First-principles data

Calculations on Ca2ScAlSe5 in Cmc21 with r2SCAN yield a hole mass (along c) of 0.89 m_e, a hole mass (along a) of 1.1 m_e and a hole mass (along b) of 1.5 m_e.